First-principles data

Crystal & Symmetry & System & Method & Adsorption energy of CO by HSE06 [eV] \\
\hline
3R-copper indium oxide (01-12) surface & - & - & the study of adsorption in HSE06 (starting from r2SCAN's structures) & -0.20 \\
NaHoCl4 & P-1 & (11-1) surface & the study of adsorption in HSE06 (starting from r2SCAN+rVV10's structures) & -0.33 \\